Simulation summary

With r2SCAN molecular dynamics, we obtain for the recoil ejection of OH from the surface of rearranged form of amorphous HfO2 with F, then modified (added HF: 0.8 per nm²) (single trajectory, recoil energy 11.13 eV, whole OH group kicked along the outward surface normal, 2 O–Hf bonds to the surface, group's O atom 2.52 Å below the topmost atom, 1.19 nm² cell, 0 K) (remark: a learned potential made the glass) a rise of the OH (at 4.75 fs) of 0.53 Å, a rise of the OH (at 9.24 fs) of 1.00 Å, a rise of the OH (at 15.04 fs) of 1.55 Å, a rise of the OH (at 21.6 fs) of 2.05 Å, a rise of the OH (at 29.87 fs) of 2.55 Å and a rise of the OH (at 40.35 fs) of 3.07 Å.